Computed values

Calculations on C₁₂H₁₈ [P1̄] with r2SCAN+rVV10 yield a C 2p orbital occupancy per atom of 3.2, a carbon 2p band centre (filled states only, valence band top at zero) of -5.08 eV, a H 1s orbital occupancy per atom of 0.7 and a hydrogen 1s band centre (filled states only, valence band top at zero) of -5.10 eV.

Calculations on lithium cerium uranium sulfide (Li₃Ce₃US₈) [R3̄m] with DFT-r2SCAN yield a minimum U–S interatomic distance of 2.71 Å, a minimum Li–S interatomic distance of 2.80 Å and a minimum Ce–S interatomic distance of 2.84 Å.